Simulation summary

derived from a calculation of effective masses (r²SCAN on HSE06's structure, without spin-orbit coupling) predicts that cubic Ag3TaTe4 (#215) has a complexity factor of the electrons of 3.0.

derived from a calculation of effective masses (r²SCAN on PBE0's structure, without spin-orbit coupling) predicts that ferroelectric lithium metaniobate (#161) has a complexity factor of the electrons of 12.4.

derived from a calculation of effective masses (r²SCAN on HSE06's structure, without spin-orbit coupling) predicts that LiNbO3-type ZnTiO3 (R3c) has a complexity factor of the electrons of 10.4.